compound, space group, theory, volume [Å3/atom]
CSi₇, R3m, GFN1-xTB (tight binding), 19
ordered Ba₀.₅Sr₁.₅MgAs₂, Cm, DFT (PBEsol), 29